Computed values

[r2SCAN] amorphous In-Ga-Zn oxide (In:Ga:Zn = 2:3:1), Ga atom (bonded to 4 O; 3.02 Å from the defect) at an O vacancy (charge +2; the missing O was bonded to 1 In, 2 Ga and 1 Zn; nearest metals Ga at 1.9 Å, Ga at 2.2 Å, Zn at 2.3 Å, In at 2.7 Å and Ga at 3.0 Å) (remark: such values missed their lab check; a learned potential made the glass; the sign means little, as η is near 1): ⁷¹Ga NMR quadrupolar coupling parameter C_Q = 15.1 MHz, asymmetry parameter η of the electric field gradient tensor = 0.94
[r²SCAN molecular dynamics] ML MoS2, one impact of a neutral 15 eV Ar atom, normally incident on a substrate at 0 K, aimed 0.1 Å off the center of the widest hollow among the outermost atoms, along a line 1.73 and 1.87 Å from two top-layer sulfur atoms, depths from the outermost substrate atom, negative on the vacuum side (remark: one trajectory, not a mean): projectile depth at 78.1 fs = -0.82 Å, projectile depth at 93.9 fs = -1.50 Å, projectile depth at 106.7 fs = -2.15 Å, projectile depth at 119.1 fs = -2.80 Å
[rev-vdW-DF2] HCO adsorbed on Al/Ir-terminated IrAl(110): minimum adsorbate–surface C–Ir distance = 1.98 Å, minimum adsorbate–surface C–Al distance = 2.50 Å, minimum adsorbate–surface O–Al distance = 1.92 Å, d(C–H) in the adsorbate = 1.11 Å, d(C–O) in the adsorbate = 1.28 Å
[scalar-relativistic r²SCAN] an isolated pair of neutral As and Re atoms, lowest electronic state found, spin-unrestricted: ⟨S²⟩(R = 0.8 Å) = 0.00, ⟨S²⟩(R = 0.9 Å) = 0.00, ⟨S²⟩(R = 1 Å) = 0.00, ⟨S²⟩(R = 1.1 Å) = 0.00, ⟨S²⟩(R = 1.2 Å) = 0.02, ⟨S²⟩(R = 1.3 Å) = 2.01
[rev-vdW-DF2] reaction Ru(Me-amd)2(CO)2(g) → Ru(s) + 9/2 C(s) + CO2(g) + 2 N2(g) + 9/2 CH4(g), Me-amd: N,N'-dimethylacetamidinate (remark: this method missed its lab check, putting depositions too far uphill): electronic reaction energy ΔEr = -3.36 eV, reaction Gibbs energy at 200 °C with all gaseous species at partial pressures of 1 bar = -7.67 eV, reaction Gibbs energy at 300 °C with all gaseous species at partial pressures of 1 bar = -8.46 eV, reaction Gibbs energy at 400 °C with all gaseous species at partial pressures of 1 bar = -9.24 eV
[harmonic transition-state theory on r²SCAN+rVV10//rev-vdW-DF2] elementary step CHCHC* → CHC* + CH* on Si-terminated IrSi(011) (b < a < c setting) (remark: the same calculation in rev-vdW-DF2 missed its lab check on barriers; the barrier may be far too high, as the path may not begin at the reactant's lowest pose): log10(k1/s⁻¹), forward step, T = 200 °C = -6.4, log10(k1/s⁻¹), forward step, T = 300 °C = -3.0, log10(k1/s⁻¹), forward step, T = 400 °C = -0.6, log10 of the reverse rate coefficient in s⁻¹ per surface site at 300 °C, for unit coverages of the reacting species = 5.1
[r²SCAN+rVV10] antipolar orthorhombic (Pbca) HfO2 with Y on 6.25% of the cation sites and compensating vacancies on 1.56% of the O sites, with the dopants filling adjacent cation planes in turn, normal to the polar phase's b axis, stress-free, Hf30Y2O63 cell (remark: not checked against measurements): total energy difference with respect to the polar Pca2_1 polymorph = -16.7 meV per formula unit
[LAK on r²SCAN geometries] amorphous In-Ga-Zn oxide (In:Ga:Zn = 1:3:6), Ga atom (bonded to 4 O; 2.92 Å from the defect) at an O vacancy (charge 0; the missing O was bonded to 1 Ga and 2 Zn; nearest metals Ga at 1.5 Å, Zn at 1.6 Å, Zn at 2.6 Å, Ga at 2.9 Å and Zn at 3.7 Å) (remark: such values missed their lab check; a learned potential made the glass; includes a lasting rearrangement of the glass): ⁷¹Ga NMR quadrupolar coupling parameter C_Q = 14.5 MHz
[r2SCAN] sinoite (Si2N2O), nearest-neighbor O_N–N_O pair, charge 0, C1 symmetry, local vibrational mode: the 2nd highest of 2, in a phonon gap (remark: its lab check passed, but had no case like this; may lie within the host's longitudinal optical band): change in harmonic vibrational frequency on ¹⁵N labelling of the ¹⁴N atom of the defect = -2.3 1/cm, change in harmonic vibrational frequency upon ¹⁸O labeling of the ¹⁶O atom of the defect = -4.0 1/cm
[r²SCAN+rVV10] Cs (single atom) / free-standing pristine 1L GaS, at the transition state for crossing the sheet: perpendicular distance from the mid-plane of the sheet = 0.35 Å, QB(Cs) = 0.69 e, Hirshfeld magnetic moment of Cs = 0.01 μB, spin moment of the whole cell (N↑ − N↓) = 1 μB, closest Cs–Ga distance = 2.83 Å, closest Cs–S distance = 3.02 Å
[transition-state theory on ωB97M(2)//PBE0-D3(BJ) with Lindemann falloff] gas-phase reaction Al(CH3CH(CH2)CH3)2I → Al(CH3CH(CH2)CH3)(CH3)I + CH3CHCH2 (remark: the same calculation in ωB97M-V missed its lab check on main-group rates): base-10 logarithm of the reaction rate constant in s⁻¹ at 300 °C in N2 at 100 Pa = -1.3
[r²SCAN+rVV10//rev-vdW-DF2] CH2CCH(ads) on RhAl(110) with Al/Rh termination (remark: the same calculation in rev-vdW-DF2 missed its lab check): ΔE_form (ref. CH4(g) and H2(g)) = 3.54 eV